According to DFT (r2SCAN), a Ga atom (bonded to 4 O; 3.38 Å from the defect) at an O vacancy holding two H (charge 0; as two H on metals; the missing O was bonded to 1 In and 2 Ga; nearest metals Ga at 1.8 Å, In at 2.1 Å, Ga at 2.5 Å, Zn at 3.3 Å and Ga at 3.4 Å) in amorphous 2:3:1 indium-gallium-zinc oxide (remark: not checked against measurements; a learned potential made the glass; with the core hole its sign may differ) has a Ga 1s BE shift (initial state only) vs. mean Ga BE of the defect-free film of -0.28 eV and a Ga 1s BE shift (initial state only, same atom, defective minus pristine) of -0.04 eV.
According to DFT (r2SCAN), a Ga atom (bonded to 4 O; 2.95 Å from the defect) at interstitial H (charge -1; as a hydroxyl; nearest metals Ga at 2.4 Å, Zn at 2.7 Å, In at 2.7 Å, In at 2.9 Å and Ga at 2.9 Å) in a-InGaZnO4 at a low density of 4.75 g/cm³ (remark: not checked against measurements; a learned potential made the glass; it may ionize in a larger cell; metals trap two of the electrons, and in HSE06 such forms are almost never as stable as charge +1; without the cell's charged background, about 0.2 eV higher per unit of positive charge; with the core hole its sign may differ) has a Ga 1s BE shift (initial state only) vs. mean Ga BE of the defect-free film of -0.04 eV and a Ga 1s BE shift (initial state only, same atom, defective minus pristine) of -0.19 eV.
According to DFT (r2SCAN), a Ga atom (bonded to 4 O; 3.67 Å from the defect) at interstitial H (charge -1; as a hydroxyl; nearest metals Ga at 2.3 Å, Ga at 2.5 Å, Ga at 2.6 Å, Ga at 2.9 Å and Ga at 3.2 Å) in amorphous Ga2O3 (remark: not checked against measurements; a learned potential made the glass; metals trap two of the electrons, and in HSE06 such forms are almost never as stable as charge +1; includes a lasting rearrangement of the glass; without the cell's charged background, about 0.2 eV higher per unit of positive charge; with the core hole its sign may differ) has a Ga 1s BE shift (initial state only) vs. mean Ga BE of the defect-free film of -0.10 eV and a Ga 1s BE shift (initial state only, same atom, defective minus pristine) of -0.21 eV.
According to DFT (r2SCAN), a Ga atom (bonded to 4 O; 2.96 Å from the defect) at interstitial H (charge -1; as a hydroxyl; nearest metals Ga at 2.5 Å, Ga at 2.6 Å, Ga at 2.9 Å, Ga at 3.0 Å and Zn at 3.2 Å) in amorphous 1:2:1 indium-gallium-zinc oxide (remark: not checked against measurements; a learned potential made the glass; metals trap two of the electrons, and in HSE06 such forms are almost never as stable as charge +1; without the cell's charged background, about 0.2 eV higher per unit of positive charge; with the core hole its sign may differ) has a Ga 1s BE shift (initial state only) vs. mean Ga BE of the defect-free film of -0.17 eV and a Ga 1s BE shift (initial state only, same atom, defective minus pristine) of -0.06 eV.
According to DFT (r2SCAN), a Ga atom (neighbours O at 1.80, 1.85 and 1.88 Å; H at 1.58 Å; nearest metal In at 2.99 Å; 1.58 Å from the defect) at an O vacancy holding one H (charge -1; as H on metal; the missing O was bonded to 1 In and 2 Ga; nearest metals Ga at 1.8 Å, In at 2.0 Å, Ga at 2.7 Å, Ga at 3.0 Å and Ga at 3.5 Å) in amorphous ternary oxide containing indium and gallium in a mole ratio of 3 to 1 (remark: not checked against measurements; a learned potential made the glass; it may ionize in a larger cell; metals trap two of the electrons, and in HSE06 such forms are almost never as stable as charge +1; without the cell's charged background, about 0.2 eV higher per unit of positive charge; with the core hole its sign may differ) has a Ga 1s BE shift (initial state only) vs. mean Ga BE of the defect-free film of -0.02 eV and a Ga 1s BE shift (initial state only, same atom, defective minus pristine) of 0.35 eV.
At the DFT (r2SCAN) level, a Ga atom (neighbours O at 1.81, 1.90 and 1.96 Å; H at 1.62 Å; nearest metal In at 2.99 Å; 1.62 Å from the defect) at an O vacancy holding one H (charge +1; as H on metal; the missing O was bonded to 1 In and 2 Ga; nearest metals Ga at 1.8 Å, In at 2.0 Å, Ga at 2.7 Å, Zn at 3.2 Å and In at 3.3 Å) in amorphous 2:1:1 indium-gallium-zinc oxide (remark: not checked against measurements; a learned potential made the glass; without the cell's charged background, about 0.2 eV higher per unit of positive charge; with the core hole its sign may differ) shows a Ga 1s BE shift (initial state only) vs. mean Ga BE of the defect-free film of 0.51 eV and a Ga 1s BE shift (initial state only, same atom, defective minus pristine) of 0.29 eV.
At the DFT (r2SCAN) level, a Ga atom (bonded to 4 O; 3.78 Å from the defect) at an O vacancy holding one H (charge +1; as H on metal; the missing O was bonded to 3 In and 1 Zn; nearest metals Zn at 1.8 Å, In at 2.2 Å, In at 2.3 Å, In at 2.5 Å and In at 3.6 Å) in amorphous 5:1:3 indium-gallium-zinc oxide (remark: not checked against measurements; a learned potential made the glass; without the cell's charged background, about 0.2 eV higher per unit of positive charge; with the core hole its sign may differ) shows a Ga 1s BE shift (initial state only) vs. mean Ga BE of the defect-free film of 0.53 eV and a Ga 1s BE shift (initial state only, same atom, defective minus pristine) of 0.22 eV.
At the DFT (r2SCAN) level, a Ga atom (neighbours O at 1.83, 1.85, 1.97 and 2.23 Å; H at 1.56 Å; nearest metal Zn at 3.02 Å; 1.56 Å from the defect) at an O vacancy holding two H (charge 0; as two H on metals; the missing O was bonded to 2 Ga and 1 Zn; nearest metals Ga at 1.9 Å, Ga at 2.0 Å, Zn at 2.2 Å, Ga at 3.1 Å and Ga at 3.2 Å) in amorphous 1:3:2 indium-gallium-zinc oxide (remark: not checked against measurements; a learned potential made the glass; with the core hole its sign may differ) shows a Ga 1s BE shift (initial state only) vs. mean Ga BE of the defect-free film of -0.25 eV and a Ga 1s BE shift (initial state only, same atom, defective minus pristine) of -0.29 eV.
At the DFT (r2SCAN) level, a Ga atom (bonded to 4 O; 2.70 Å from the defect) at interstitial H (charge +1; as a hydroxyl; nearest metals In at 2.7 Å, Ga at 2.7 Å, In at 2.8 Å, In at 2.8 Å and Ga at 3.2 Å) in amorphous 4:2:3 indium-gallium-zinc oxide (remark: not checked against measurements; a learned potential made the glass; without the cell's charged background, about 0.2 eV higher per unit of positive charge; with the core hole its sign may differ) shows a Ga 1s BE shift (initial state only) vs. mean Ga BE of the defect-free film of 0.10 eV and a Ga 1s BE shift (initial state only, same atom, defective minus pristine) of 0.10 eV.
At the DFT (r2SCAN) level, a Ga atom (bonded to 4 O; to 5 O without the defect; 3.63 Å from the defect) at interstitial H (charge +1; as a hydroxyl; nearest metals Ga at 2.5 Å, Ga at 2.6 Å, In at 2.7 Å, Ga at 2.7 Å and In at 2.9 Å) in amorphous ternary oxide containing indium and gallium in a mole ratio of 1 to 2 (remark: not checked against measurements; a learned potential made the glass; includes a lasting rearrangement of the glass; without the cell's charged background, about 0.2 eV higher per unit of positive charge; with the core hole its sign may differ) shows a Ga 1s BE shift (initial state only) vs. mean Ga BE of the defect-free film of 0.26 eV and a Ga 1s BE shift (initial state only, same atom, defective minus pristine) of 0.24 eV.
According to DFT (r2SCAN), a Ga atom (bonded to 4 O; 3.76 Å from the defect) at interstitial H (charge -1; as a hydroxyl; nearest metals Ga at 2.5 Å, Ga at 2.6 Å, Ga at 2.6 Å, Ga at 2.7 Å and Ga at 2.8 Å) in amorphous Ga-Zn oxide (Ga:Zn = 5:1) (remark: not checked against measurements; a learned potential made the glass; metals trap two of the electrons, and in HSE06 such forms are almost never as stable as charge +1; without the cell's charged background, about 0.2 eV higher per unit of positive charge; with the core hole its sign may differ) has a Ga 1s BE shift (initial state only) vs. mean Ga BE of the defect-free film of -0.26 eV and a Ga 1s BE shift (initial state only, same atom, defective minus pristine) of 0.18 eV.
According to DFT (r2SCAN), a Ga atom (bonded to 4 O; 3.74 Å from the defect) at interstitial H (charge +1; as a hydroxyl; nearest metals Zn at 2.4 Å, Zn at 2.6 Å, Zn at 2.9 Å, In at 2.9 Å and In at 3.4 Å) in amorphous 1:1:2 indium-gallium-zinc oxide (remark: not checked against measurements; a learned potential made the glass; without the cell's charged background, about 0.2 eV higher per unit of positive charge; with the core hole its sign may differ) has a Ga 1s BE shift (initial state only) vs. mean Ga BE of the defect-free film of -0.07 eV and a Ga 1s BE shift (initial state only, same atom, defective minus pristine) of 0.05 eV.
According to DFT (r2SCAN), a Ga atom (bonded to 4 O; 2.56 Å from the defect) at interstitial H (charge +1; as a hydroxyl; nearest metals Ga at 2.4 Å, Ga at 2.6 Å, Zn at 2.6 Å, Zn at 2.6 Å and Zn at 2.6 Å) in amorphous ternary oxide containing gallium and zinc in a mole ratio of 1 to 1 (remark: not checked against measurements; a learned potential made the glass; includes a lasting rearrangement of the glass; without the cell's charged background, about 0.2 eV higher per unit of positive charge; with the core hole its sign may differ) has a Ga 1s BE shift (initial state only) vs. mean Ga BE of the defect-free film of 0.15 eV and a Ga 1s BE shift (initial state only, same atom, defective minus pristine) of -0.42 eV.
According to DFT (r2SCAN), a Ga atom (bonded to 5 O; 2.59 Å from the defect) at an O vacancy (charge +2; the missing O was bonded to 1 In and 2 Ga; nearest metals Ga at 2.1 Å, In at 2.4 Å, Ga at 2.6 Å, In at 3.3 Å and In at 3.3 Å) in amorphous ternary oxide containing indium and gallium in a mole ratio of 2 to 1 (remark: not checked against measurements; a learned potential made the glass; without the cell's charged background, about 0.2 eV higher per unit of positive charge; with the core hole its sign may differ) has a Ga 1s BE shift (initial state only) vs. mean Ga BE of the defect-free film of 0.11 eV and a Ga 1s BE shift (initial state only, same atom, defective minus pristine) of 0.06 eV.
According to DFT (r2SCAN), a Ga atom (bonded to 5 O; 3.42 Å from the defect) at an O vacancy holding two H (charge +2; as one H on metal and a hydroxyl; the missing O was bonded to 1 In and 2 Ga; nearest metals In at 2.0 Å, Ga at 2.2 Å, Ga at 2.2 Å, Ga at 3.2 Å and In at 3.3 Å) in amorphous ternary oxide containing indium and gallium in a mole ratio of 1 to 1 (remark: not checked against measurements; a learned potential made the glass; the structure isn't a minimum in HSE06; without the cell's charged background, about 0.2 eV higher per unit of positive charge; with the core hole its sign may differ) has a Ga 1s BE shift (initial state only) vs. mean Ga BE of the defect-free film of -0.07 eV and a Ga 1s BE shift (initial state only, same atom, defective minus pristine) of 0.05 eV.
At the DFT (r2SCAN) level, a Ga atom (bonded to 5 O; to 4 O without the defect; 2.36 Å from the defect) at an O vacancy holding two H (charge +2; as one H on metal and a hydroxyl; the missing O was bonded to 1 In, 1 Ga and 1 Zn; nearest metals Ga at 2.1 Å, Zn at 2.5 Å, In at 2.7 Å, Zn at 3.3 Å and Ga at 3.5 Å) in amorphous 1:3:6 indium-gallium-zinc oxide (remark: not checked against measurements; a learned potential made the glass; without the cell's charged background, about 0.2 eV higher per unit of positive charge; with the core hole its sign may differ) shows a Ga 1s BE shift (initial state only) vs. mean Ga BE of the defect-free film of 0.04 eV and a Ga 1s BE shift (initial state only, same atom, defective minus pristine) of 0.53 eV.
According to DFT (r2SCAN), a Ga atom (with a share of the trapped electrons; neighbours O at 1.87, 1.95 and 2.02 Å; nearest metal Ga at 2.56 Å; 1.48 Å from the defect) at an O vacancy (charge 0; the missing O was bonded to 3 Ga; nearest metals Ga at 1.5 Å, Ga at 1.6 Å, Ga at 2.3 Å, In at 3.1 Å and Ga at 3.4 Å) in amorphous In-Ga oxide (In:Ga = 1:5) (remark: not checked against measurements; a learned potential made the glass; with the core hole its sign may differ) has a Ga 1s BE shift (initial state only) vs. mean Ga BE of the defect-free film of 0.19 eV and a Ga 1s BE shift (initial state only, same atom, defective minus pristine) of 0.10 eV.
According to DFT (r2SCAN), a Ga atom (bonded to 4 O; 3.80 Å from the defect) at interstitial H (charge -1; as a hydroxyl; nearest metals Ga at 2.3 Å, Zn at 2.3 Å, Zn at 2.4 Å, Zn at 2.6 Å and Zn at 2.7 Å) in amorphous ternary oxide containing gallium and zinc in a mole ratio of 1 to 2 (remark: not checked against measurements; a learned potential made the glass; metals trap two of the electrons, and in HSE06 such forms are almost never as stable as charge +1; includes a lasting rearrangement of the glass; without the cell's charged background, about 0.2 eV higher per unit of positive charge; with the core hole its sign may differ) has a Ga 1s BE shift (initial state only) vs. mean Ga BE of the defect-free film of -0.52 eV and a Ga 1s BE shift (initial state only, same atom, defective minus pristine) of 0.11 eV.
At the DFT (r2SCAN) level, a Ga atom (bonded to 4 O; 3.46 Å from the defect) at an O vacancy (charge +2; the missing O was bonded to 2 In and 1 Ga; nearest metals In at 2.0 Å, In at 2.4 Å, Ga at 2.6 Å, Ga at 3.0 Å and Ga at 3.4 Å) in amorphous 3:2:1 indium-gallium-zinc oxide (remark: not checked against measurements; a learned potential made the glass; without the cell's charged background, about 0.2 eV higher per unit of positive charge; with the core hole its sign may differ) shows a Ga 1s BE shift (initial state only) vs. mean Ga BE of the defect-free film of 0.58 eV and a Ga 1s BE shift (initial state only, same atom, defective minus pristine) of -0.18 eV.